crystal, case, theory, remark, result
(111)-oriented TiN with one NH on every N site of the next growth layer, "surface N atom (bonded to H and 3 Ti, and to Hf of the adsorbate; donating an H bond to F; level with the adsorbate-free surface's top heavy atom; one of 3 alike) beside intact adsorbed HfF4, coverage 1.08 × 10¹⁴ cm⁻²", r2SCAN on r2SCAN+rVV10 geometries, an idealized termination, "ground-state partial charge on N from Bader analysis -1.60 e; N Bader charge (core-hole state, incl. hole charge) -1.41 e; spread of the N 1s initial-state shifts across like atoms (highest minus lowest) 0.11 eV"
aluminum nitride (AlN), "pair made of scandium substituting for aluminum and silicon substituting for aluminum, defect charge of +1", DFT-r2SCAN, -, "N Bader charge (one atom, 1.1 Å from the defect center) -2.27 e; N Bader charge (one atom, 2.3 Å from the defect center) -2.38 e; N Bader charge (one atom, 2.4 Å from the defect center) -2.38 e; mean Bader charge on 2 N atoms at 2.6 Å from the defect centre -2.25 e; mean Bader charge on 2 Al atoms at 2.7 Å from the defect centre 2.40 e; N Bader charge (one atom, 3.2 Å from the defect center) -2.38 e"